[HSE06+D3(BJ)] ordered HgSe0.25S0.75 (space group Pm, #6) (remark: doubtful: it includes the strain energy of another functional's geometry): energy of mixing from HgS and HgSe in the Pnma structure = 3.808 meV/atom
[rev-vdW-DF2] ordered HgSe0.75S0.25 (space group Pm, #6) (remark: doubtful: the cell and its end members may not have kept one structure): energy of mixing from HgS and HgSe in the Pnma structure = 3.638 meV/atom